r2SCAN meta-GGA run on B2Pd5 (space group C2/c) finished: mean atoms-in-molecules (AIM) basin volume for Pd = 14.6 Å³, mean atoms-in-molecules (AIM) basin volume for B = 6.8 Å³
r2SCAN meta-GGA run on AsFeNi14 (space group P4/mmm) finished: plasma frequency = 3.99 eV, Fermi velocity vF (rms) = 2.31 ×10⁵ m/s, resistivity–mean free path product (ρλ) = 10.4 ×10⁻¹⁶ Ω m², lowest Drude plasma frequency = 3.98 eV, largest intraband plasma frequency = 4.00 eV, figure of merit ρλ along the optimal transport axis = 10.2 ×10⁻¹⁶ Ω m²